Crystal, Symmetry, Functional, Bulk modulus [GPa]
NbTiHfTe6, "Cm, #8", r2SCAN+D3(BJ), 29
NbVO5, Pmn21, HISS, 127
Sn4YLa3, "Cm, #8", MACE-MPA-0 (machine-learned potential), 54
Ni3PtCo2, "R-3m, #166", EAM (force field), 200
Bi3Ca3As2PSe3, "Cm, #8", DFT-r2SCAN, 54
Sn3PtIr2La3, "P-62m, #189", PET-OMAD-S (machine-learned potential), 107
BiHf4Sc4As3, "I4mm, #107", PET-OMAD-S (machine-learned potential), 97
Al2Sc2La, "P4/mbm, #127", SevenNet-l3i5 (machine-learned potential), 61